DFT results

Crystal & Space group & Case & Method & Remark & Result & experiment \\
\hline
NiAs-type ScTe & P63/mmc & -2% uniaxial strain along [1-100] & LAK & - & average DOS within approximately ±0.2 eV of the Fermi level 0.744 states/eV per atom; average v$_{F}$ 3.228 10⁵ m/s & - \\
CdKCsO$_{2}$ & C2/m & - & HSE06 & - & E$_{form}$ -1.02 eV/atom & - \\
Sc2ZnAl & P4/mmm & +1% biaxial strain in the (110) plane & GGA-PBEsol & without LO-TO splitting & maximum zone-center phonon frequency (no LO-TO splitting) 272 cm^-1 & - \\
ordered Sc$_{0.5}$Ga$_{0.5}$N & P2/m & - & HSE06 & - & cell length a 5.313 Å; lattice constant b 3.091 Å; unit-cell parameter c 7.572 Å; density 5.717 g/cc; average distance from each atom to its closest neighbor 2.138 Å; conventional unit cell angle β 90.94 deg & - \\
Sr$_{3}$Ra$_{3}$Se$_{2}$O$_{4}$ & P-1 & - & r²SCAN & without LO-TO splitting & maximum zone-center phonon frequency (no LO-TO splitting) 416 cm^-1 & - \\
SrLiP & P-6m2 & (11-20) plane strained biaxially by -1.2% & LDA & - & computed E$_{gap}$ 0.67 eV & - \\
hexagonal MoTe$_{2}$ & - & +2.4% shear, axes [11-20] and [0001] & rVV10 & - & computed E$_{gap}$ 0.68 eV & unstrained MoTe2 (2H, P63/mmc): band gap = 1.0 eV (bulk, indirect) \\
Mo$_{2}$HfSi$_{2}$C$_{5}$ & R3m & - & r2SCAN+SOC & - & computed E$_{gap}$ 0.00 eV & - \\
Ca2MnO2Cl2 & I4/mmm & - & LDA+U & - & average DOS within approximately ±0.2 eV of the Fermi level 0.066 states/eV per atom; spin polarization around the Fermi energy -13.02 %; largest single-site spin moment (m$_{max}$) 4.480 μ_B & - \\
Cd3Hg2Te5 & R3m & - & LDA & - & cell volume per atom 33.7 Å³ per atom & - \\
Y3Co2Ga & P4/mmm & - & SevenNet-l3i5 (machine-learned potential) & - & cell volume per atom 20.2 Å³ per atom & - \\
InSc$_{2}$YN$_{4}$ & Pmmm & - & GGA-PBEsol & - & lowest zone-centre optic mode frequency (negative when imaginary) 102.7 cm^-1 & - \\
Cd4HgTe5 & R3m & +1.5% shear strain between [11-20] and [0001] & Stillinger-Weber (force field) & - & energy relative to the unstrained structure 0.405 meV atom⁻¹; σ$_{shear}$ 0.253 GPa & - \\
Cu$_{2}$YGeAs & I4mm & constrained to the YRu$_{2}$GeAs lattice & HSE06 & doubtful & average DOS within approximately ±0.2 eV of the Fermi level 0.240 states/eV per atom & - \\
Mg$_{2}$LiNS & P4/mmm & - & PET-OMat-S (machine-learned potential) & - & arithmetic mean of the Voigt and Reuss shear moduli 70.05 GPa; Hill Young's modulus E$_{H}$ 169.5 GPa; second-order elastic constant C$_{11}$ 207.3 GPa; second-order elastic constant C$_{12}$ 55.34 GPa; second-order elastic constant C$_{13}$ 56.58 GPa; second-order elastic constant C$_{33}$ 139.7 GPa & - \\
ZnAgCuSiSTe$_{3}$ & P1 & - & r²SCAN & doubtful & reciprocal of the direction-averaged inverse hole effective mass 0.273 m_e & - \\